{"formula": "hexagonal CuAlO2(10-10)/cubic GaAs(100) heterojunction", "xc": "r²SCAN+rVV10 with HSE06 band edges", "ΔE_v (CuAlO2 relative to GaAs) [eV]": -1.96, "ΔE_c (CuAlO2 relative to GaAs) [eV]": 0.240}
{"formula": "Fm-3m NaF(100) on Fm-3m MgO(100)", "xc": "r²SCAN+rVV10 with HSE06 band edges", "ΔE_v (NaF relative to MgO) [eV]": -2.95, "ΔE_c (NaF relative to MgO) [eV]": -0.807}